{"formula": "MoSi6W2", "sg": "Immm, No. 71", "case": "(001) surface plane, 19.4 Å slab", "xc": "DFT (PBE)", "surface formation energy [J m⁻²]": 2.67}
{"formula": "FeIr3", "sg": "Pm-3m", "case": "(111) surface, 4.3 Å film", "xc": "DFT (PBE)", "remark": "doubtful: it includes the strain energy of another functional's geometry", "surface formation energy [J m⁻²]": 2.31}
{"formula": "AsLi3", "sg": "Fm-3m, No. 225", "case": "(110) surface plane, 15.2 Å slab", "xc": "PET-OMat-S (machine-learned potential)", "surface formation energy [J m⁻²]": 0.66}
{"formula": "GeO4Zr", "sg": "I41/a, No. 88", "case": "(001) surface plane, 7.9 Å slab", "xc": "DFT (r2SCAN)", "surface formation energy [J m⁻²]": 1.14}
{"formula": "ordered ZnS0.6Se0.4", "sg": "C2, No. 5", "case": "(100) surface plane, 4.3 Å slab", "xc": "DFT-LDA", "remark": "doubtful: it includes the strain energy of another functional's geometry", "surface formation energy [J m⁻²]": 0.85}
{"formula": "Li3PS4", "sg": "I-42m, No. 121", "case": "(100) surface plane, 8.3 Å slab", "xc": "PW91", "remark": "doubtful: it includes the strain energy of another functional's geometry", "surface formation energy [J m⁻²]": 0.54}
{"formula": "C3TaW2", "sg": "P-6m2, No. 187", "case": "(11-20) surface plane, 5.9 Å slab", "xc": "DFT (r2SCAN)", "remark": "doubtful: it includes the strain energy of another functional's geometry", "surface formation energy [J m⁻²]": 3.57}
{"formula": "NiRuSi4", "sg": "C2/m, No. 12", "case": "(100) surface plane, 18.8 Å slab", "xc": "DFT (r2SCAN)", "remark": "doubtful: it includes the strain energy of another functional's geometry", "surface formation energy [J m⁻²]": 1.32}
{"formula": "AlBN2", "sg": "P3m1, No. 156", "case": "(11-20) surface plane, 4.3 Å slab", "xc": "DFT (PBEsol)", "surface formation energy [J m⁻²]": 1.57}
{"formula": "Ge2Si2TiZr", "sg": "C2, No. 5", "case": "(100) surface plane, 6.6 Å slab", "xc": "PET-MAD-S 1.6 (machine-learned potential)", "surface formation energy [J m⁻²]": 1.49}
{"formula": "Hg2SeTe2Zn", "sg": "Imm2, No. 44", "case": "(100) surface plane, 6.6 Å slab", "xc": "PBE+D3(BJ)", "remark": "doubtful: it includes the strain energy of another functional's geometry", "surface formation energy [J m⁻²]": 0.34}
{"formula": "C2CoY", "sg": "Amm2, No. 38", "case": "(010) surface plane, 6.8 Å slab", "xc": "DFT (PBE)", "surface formation energy [J m⁻²]": 2.34}
{"formula": "CHf4N3", "sg": "C2/m, No. 12", "case": "(010) surface plane, 4.8 Å slab", "xc": "PET-OMat-S (machine-learned potential)", "surface formation energy [J m⁻²]": 2.84}
{"formula": "chalcopyrite CuInS2", "sg": "I-42d, No. 122", "case": "(110) surface plane, 7.9 Å slab", "xc": "SevenNet-l3i5+D3(BJ) (machine-learned potential)", "surface formation energy [J m⁻²]": 0.66}
{"formula": "ordered Cd0.5Hg0.5Te", "sg": "R3m, No. 160", "case": "(11-20) surface plane, 7.0 Å slab", "xc": "DFT (PBE)", "surface formation energy [J m⁻²]": 0.17}
{"formula": "SnS2", "sg": "Fd-3m", "case": "(001) surface, 5.3 Å film", "xc": "DFT (PBE)", "surface formation energy [J m⁻²]": 0.28}
{"formula": "PtCu", "sg": "C2/m", "case": "(100) surface, 6.6 Å film", "xc": "PET-MAD-S 1.6 (machine-learned potential)", "surface formation energy [J m⁻²]": 1.99}
{"formula": "CHfNZr", "sg": "Pmn21, No. 31", "case": "(100) surface plane, 6.4 Å slab", "xc": "MACE-MPA-0 (machine-learned potential)", "surface formation energy [J m⁻²]": 2.59}
{"formula": "MoSi2-type Ti2Zn", "case": "(110) surface plane, 10.6 Å slab", "xc": "MACE-MPA-0 (machine-learned potential)", "surface formation energy [J m⁻²]": 1.56}
{"formula": "ordered Sc0.8Al0.2N", "sg": "Immm, No. 71", "case": "(010) surface plane, 6.7 Å slab", "xc": "DFT (PBEsol)", "surface formation energy [J m⁻²]": 1.28}
{"formula": "ordered Ge0.5Si0.5O2", "sg": "P21, No. 4", "case": "(001) surface plane, 7.0 Å slab", "xc": "DFT (PBEsol)", "surface formation energy [J m⁻²]": 1.63}
{"formula": "In2Ga2AlP5", "sg": "R3m", "case": "(11-20) surface, 7.9 Å film", "xc": "DFT (r2SCAN)", "surface formation energy [J m⁻²]": 0.77}
{"formula": "Al4CuRu", "sg": "I422, No. 97", "case": "(100) surface plane, 5.9 Å slab", "xc": "DFT (PBEsol)", "surface formation energy [J m⁻²]": 1.87}
{"formula": "α-Hf", "case": "(10-10) surface plane, 10.9 Å slab", "xc": "DFT (r2SCAN)", "surface formation energy [J m⁻²]": 2.10}